monoclinic hafnium oxide [P21/c, No. 14], Y_Hf–Ta_Hf pair, lowest-energy configuration for each charge state | DFT-r2SCAN (remark: its two charges lie on unlike sites or axes; not checked against measurements) | transition level above valence band (0/-1) 4.07 eV | pressure coefficient of the transition level's height above the valence band (0/-1) 16 meV/GPa | pressure coefficient of the transition level's depth below the conduction band (0/-1) -11 meV/GPa